First-principles data

[DFT (r2SCAN)] BiCuO2 (C2/m): Vzz at the Bi nucleus = -37.7 ×10²¹ V/m², asymmetry parameter η of the Bi EFG tensor = 0.40, magnitude of the Bi quadrupole coupling constant = 385 MHz, maximum bismuth nuclear quadrupole resonance (NQR) frequency = 63.3 MHz
[DFT (r2SCAN)] BaCaSbF7 (P21/c, monoclinic): Vzz at the Ba nucleus = 8.54 ×10²¹ V/m², asymmetry parameter η of the Ba EFG tensor = 0.43, magnitude of the Ba quadrupole coupling constant = 48.7 MHz, maximum barium nuclear quadrupole resonance (NQR) frequency = 25.1 MHz, Vzz at the Ca nucleus = 2.29 ×10²¹ V/m², asymmetry parameter η of the Ca EFG tensor = 0.76